We ran ωB97M-V/SMD//B3LYP-D4 on the first intermediate in the aqueous cleavage of the Si-O bond of SiF3-OAl(OH)3⁻ (a cluster model of a silicate of Al) by HF (3 further explicit waters, etchant at 1 mol/L, associative path; at this point: adduct) and found that its Si-O Wiberg bond order (bond to the leaving group) is 0.78, its intrinsic atomic orbital charge on the central Si is 2.03 e and its intrinsic atomic orbital charge on the leaving O is -1.08 e.

We ran ωB97M-V/SMD//B3LYP-D4 on the first transition state in the aqueous cleavage of the Si-O bond of Si(OH)3-OH by acid hydrolysis with H3O⁺ (6 further explicit waters, etchant at 1 mol/L, associative path; at this point: Si-O forms and H transfer) and found that its Si-O Wiberg bond order (bond to the leaving group) is 0.55, its intrinsic atomic orbital charge on the central Si is 1.91 e, its intrinsic atomic orbital charge on the leaving O is -0.75 e and its Si-O Wiberg bond order (forming bond) is 0.22.